Calculated properties

| compound | space group | case | method | remark | surface formation energy [J m-2] | lab value |
|---|---|---|---|---|---|---|
| (111) W surface | - | 5.5 Å film | DFT-PBE | doubtful: it includes the strain energy of another functional's geometry | 3.60 | W (Im-3m): mean surface energy 2.9 J/m² |
| B2 FeRh | Pm-3m | (110) surface, 12.8 Å film | DFT-PBE | - | 1.90 | - |
| Li2VO2F | C2/m | (100) surface, 8.8 Å film | DFT-PBE | doubtful: it includes the strain energy of another functional's geometry | 1.83 | - |
| (110) ordered Sc$_{0.5}$Al$_{0.5}$N surface | P4/mmm | 12.8 Å film | DFT (LDA) | - | 1.27 | - |
| WMo2 | Fmmm | (001) surface, 13.3 Å film | DFT-PBEsol | - | 3.15 | - |
| Pb2Bi2Te5 | Cm | (010) surface, 6.3 Å film | DFT-PBE | doubtful: it includes the strain energy of another functional's geometry | 0.09 | - |
| (010) In$_2$AlSb$_2$As surface | Imm2 | 6.6 Å film | DFT (r2SCAN) | doubtful: it includes the strain energy of another functional's geometry | 0.54 | - |
| (11-20) Sn$_2$SbBr surface | P-6m2 | 8.5 Å film | DFT-PBEsol | - | 0.37 | - |
| (110) ScYN$_2$ surface | P4/mmm | 11.7 Å film | vdW-DF-C09 | doubtful: it includes the strain energy of another functional's geometry | 1.33 | - |
| (100) Al$_2$BN$_3$ surface | Cmc2$_1$ | 13.4 Å film | r²SCAN+D4 | - | 3.12 | - |
| (010) ordered Sn$_{0.5}$Ge$_{0.5}$O$_2$ surface | Cmmm | 6.6 Å film | SevenNet-0 (machine-learned potential) | - | 0.81 | - |
| β-PtI2 | P21/c | (001) surface, 6.8 Å film | DFT-PBEsol | - | 0.44 | - |
| (010) ordered Sn$_{0.5}$Si$_{0.5}$O$_2$ surface | Cmmm | 9.7 Å film | DFT-PBE | doubtful: it includes the strain energy of another functional's geometry | 1.16 | - |
| (0001) Sc$_3$Al surface | P6$_3$/mmc | 5.0 Å film | DFT-PBEsol | - | 1.40 | - |
| (100) rutile TiO$_2$ surface | P4$_2$/mnm | 11.5 Å film | DFT (r2SCAN) | - | 1.00 | TiO2 (rutile, P42/mnm): mean surface energy 2.2 J/m² (anhydrous surface) |
| (11-20) HfMoN$_2$ surface | P-6m2 | 4.5 Å film | vdW-DF-C09 | doubtful: it includes the strain energy of another functional's geometry | 2.23 | - |